Calculated properties

aluminum substituted for tantalum at the (10-11) twin boundary in WC-structured TaN (one segregated atom for every 0.90 nm² of boundary) was studied in RPBE (remark: not checked against measurements), where its segregation energy from a substitutional site in bulk TaN (negative if bound) (most stable site) equals -0.88 eV.